{"compound": "orthoenstatite magnesium metasilicate", "system": "+4.5% [010]/[001] shear strain", "method": "DFT-PBEsol", "calculated min. direct gap [eV]": 4.732, "lab value": "unstrained MgSiO3 (enstatite, Pbca): band gap 8.8 eV (300 K, normal-incidence specular reflectance)"}
{"compound": "orthorhombic Bi₃Pd₄Fr₈Sb", "space_group": "Imm2, orthorhombic", "method": "PET-MAD-S 1.6 (machine-learned potential)", "formation energy from the elements [eV per atom]": -0.39}
{"compound": "Mo3VS2Se6", "space_group": "Pm", "system": "+2.4% biaxial strain in the (001) plane", "method": "mBEEF", "DOS near EF (about ±0.4 eV) [states/eV per atom]": 0.296}
{"compound": "orthorhombic lead metagermanate (PbGeO₃)", "space_group": "Pmmn, orthorhombic", "method": "r2SCANh", "photon energy at which the absorption coefficient reaches 10 μm⁻¹ [eV]": 4.618, "spectral reflectance at 589 nm [%]": 14.48, "refractive index n (λ = 589 nm)": 2.228, "imaginary refractive index (589 nm)": 0.000, "refractive index n (λ = 193 nm)": 2.148, "imaginary refractive index (193 nm)": 1.060, "lab value": "PbGeO3 (phase not stated): refractive index 2.042 (mean index)"}